Simulation summary

free-standing wz-GaN(0001) (bulk space group P6_3mc, thickness of 6 cation layers), 2 by 2 cell, the positive face taking up 4 F⁻ and the negative face the same number of H⁺ for every 35 Å²
functional: LDA on r²SCAN+rVV10 geometries
remark: not checked against measurements; the relaxation didn't fully converge; unsure, as the film's gap is nearly or fully closed in r2SCAN+rVV10; includes the effect of the field from its faces' net charge
surface excess energy per unit area relative to the parent crystal and gaseous HF at 0 K, averaged over both sides: 0.173 J/m^2
formation energy from bulk wurtzite (P63mc) and free HF molecules at 0 K: 31.7 meV per cation
ΔE per surface charge pair added by HF uptake, vs. the bare slab (negative if favorable): -3.343 eV

a-In–Ga–Zn–O with cation ratio In:Ga:Zn = 4:1:1, O atom (neighbours In at 2.09 Å (which has 6 O), In at 2.10 Å (5 O), In at 2.11 Å (6 O)), melt-quench model no. 5, without defects
functional: HSE06 ΔSCF on r²SCAN geometries
remark: not checked against measurements; a learned potential made the glass
O 1s core-level shift (CLS) from the mean O binding energy in the pristine film: -0.42 eV

orthorhombic-phase (100) HfO₂ on top of a-SiO₂, Hf atom (bonded to 7 O at 2.00 to 2.30 Å; 3.0 Å from the defect's centre; 1.1 Å into the orthorhombic HfO2 from the interface) at interstitial H (charge +1; 1.4 Å into the amorphous SiO2 from the interface) in a stack
functional: HSE06
remark: one small model of the interface
IAO atomic charge of hafnium in the electronic ground state: 1.62 e

reactant complex for gas-phase abstraction from BBr₃ by GeH₃ to give BBr₂ and GeH₃Br, multiplicity = 2
functional: ωB97X-D3(BJ)
B-Br internuclear distance for the bond broken in going from reactants to products: 1.94 angstrom
MBO(B–Br) for the bond broken during the reaction: 1.25
Ge–Br separation for the bond created by the reaction: 3.22 angstrom
Ge-Br Mayer bond order (bond formed by the reaction): 0.08

Ni at the coincidence interface of Mo(110) with two sheets of graphene, 1 solute atom/1.12 nm², supercell matching 16:22 surface cells, rotation θ = 6.2°, ε(graphene) = -0.1%, -2.6%
functional: rev-vdW-DF2
remark: the same calculation in r2SCAN missed its lab check; an idealized interface, with no sites tried inside the graphene
Rice-Wang strengthening energy η per solute atom (η < 0 for embrittlement, solute on the graphene side after separation): 3.54 eV

amorphous SiBCN network in which 8% of the atoms are hydrogen (simulation cell Si₂₈B₂₄N₅₄C₈H₁₀), one Xe atom, most stable site in a single supercell, center 2.94 Å from the nearest unperturbed host atom, shortest guest–host distance d(Xe–H) = 2.95 Å
functional: r²SCAN+rVV10
remark: not checked against measurements; the glass is a bond-switching model
solution energy (relative to the free gas, negative if bound): -0.53 eV
ZPE correction to E_sol: 0.00 eV

ordered Ga₀.₇₅Al₀.₂₅P (#215), Ca_Ga center, ordered alloy, under the most favorable growth conditions for the defect, Δμ_Ca = -2.4 eV and Δμ_Ga = -0.81 eV relative to the elemental phases
functional: r²SCAN with HSE06 band edges
remark: not converged with the cell's size; not checked against measurements
defect formation energy ΔHD,q (q = 0, EF = EV): 2.97 eV
defect formation energy ΔHD,q (q = -1, EF = EV): 3.34 eV
defect formation enthalpy with the Fermi energy at midgap: 2.20 eV

the reaction Rh(MeCp)(chd)* → Rh(MeCp)* + chd* on Rh(111) precovered with 7.6 CO per nm², 1.57 nm² cell, chd: 1,3-cyclohexadiene
functional: optB88-vdW//rev-vdW-DF2
remark: the same calculation in rev-vdW-DF2 missed its lab check on clean surfaces' barriers; the barrier may be too high, as the path starts above the reactants' lowest state
activation energy from the adsorbed reactant: 1.16 eV

LiF (100), ligand transfer F* + WCl6 → Cl* + WFCl5, which hands Cl to a top Li atom (originally bonded to 5 F), surface area of 1.18 nm² per cell
functional: rev-vdW-DF2//r²SCAN+rVV10
remark: not checked against measurements
adsorption energy E_ads prior to reaction, with negative values for exothermic adsorption: -0.33 eV
reaction energy from the separated reactants to the separated products: 0.17 eV
energy of reaction from the isolated reactants to the adsorbed products, without desorption: -0.25 eV
energy to desorb the gaseous product: 0.41 eV

SiH₄* → SiH₃* + H* over RuSi(110) in the CsCl structure type, Ru/Si-terminated, carrying 2.1 TMM/nm², 0.97 nm² cell, tmm: trimethylenemethane
functional: r²SCAN+rVV10//rev-vdW-DF2
remark: the same calculation in rev-vdW-DF2 missed its lab check on clean surfaces' barriers; it may split as it lands
activation energy from the adsorbed reactant: 0.39 eV

NiCl₂(101̄4) with an extra NiCl₂ formula unit, reaction NiI2* → NiI2(g) at the added Ni atom (originally bonded to 4 Cl), surface area of 1.44 nm² per cell
functional: rev-vdW-DF2//r²SCAN+rVV10
remark: not checked against measurements; a lower magnetic state may exist
desorption energy of the volatile etch product: 1.26 eV

bare β-Si3N4(0001), Cl atom (in Cl2HSi; bonded to Si) of reacted SiHCl3 (split into Cl2HSi (on N and Si) and Cl (on Si)), coverage 0.67 per nm²
functional: PBEsol ΔSCF on r²SCAN+rVV10 geometries
remark: not checked against measurements; the surface is metastable, as it has a lower form; other products may be lower
Cl 2p3/2 core-level shift (CLS) from the line of Cl bound to Si in gas-phase SiHCl₃: -0.60 eV